Simulation summary

formula	space group	case	method	remark	result	expt.
Cr-Al compound Cr2Al3	P4132	(110) face, 9.1 Å thick film	HSE12s	doubtful: it includes the strain energy of another functional's geometry	surface energy per unit area 2.18 J/m^2	-
BeZnTe2 (beryllium zinc telluride)	I-42d	(110) face, 10.3 Å thick film	HSE	-	average nearest-neighbor distance 2.462 Å; extent of the slab's atomic coordinates along the surface normal 8.925 Å; shortest interatomic distance 2.363 Å	-
CaY3Zr2N6	C2/m	(100) surface, 21.3 Å film	r²SCAN	-	surface energy per unit area 1.32 J/m^2	-
ilmenite SnCdO3	-	neutral cadmium-on-tin antisite, supercell size: 40 atoms	r²SCAN	-	calculated widest band gap in the vicinity of the Fermi level 1.176 eV; calculated ε(lowest unoccupied) − ε(highest occupied) 0.520 eV	undoped SnCdO3 (ilmenite, R-3): band gap = 3.07 eV